We ran r²SCAN on YFe$_{10}$Ge$_2$ (Immm) and found that its E$_{form}$ is -0.12 eV per atom. We ran r²SCAN on Nb$_6$C (P$\bar{3}$m1) and found that its E$_{form}$ is 0.02 eV per atom. We ran r²SCAN+U on BeMn2F6 (Ccce) and found that its E$_{form}$ is -3.10 eV per atom. We ran r²SCAN on Ca2Fe2TaN5 (Pnnm) and found that its E$_{form}$ is -0.85 eV per atom. We ran r²SCAN+rVV10 on Ag$_4$CoS$_3$ (P2$_1$/c) and found that its E$_{form}$ is -0.20 eV per atom. When LuGa$_3$O$_6$ (P2$_1$/c) is calculated with r²SCAN+rVV10, the E$_{form}$ is -2.59 eV per atom. We ran r²SCAN+rVV10 on Mg$_2$HfAs (Pm) and found that its E$_{form}$ is -0.50 eV per atom. When LaBi2ScO6 (Pc) is calculated with r²SCAN+rVV10, the E$_{form}$ is -2.55 eV per atom.